DFT results

With DFT-HSE06, we obtain for As on Ga's site next to Be on Ga's site in zinc-blende GaAs in F-43m (charge 0, spin 1/2, about Cs symmetry, nucleus: As with 3 Ga at 2.48 to 2.49 Å and 1 As at 2.52 Å, 4.13 Å from the atom with the most spin, mean of 2 alike) a quadrupole coupling constant e²qQ/h of ⁷⁵As of 132 MHz, a nuclear quadrupole coupling asymmetry η of 0.09, a site spin magnetisation (Voronoi-cell integration) of 0.135 electrons, a l = 0 projected spin population in the atom's PAW sphere of 0.006 electrons and a site-projected net spin of p character (PAW sphere) of 0.067 electrons.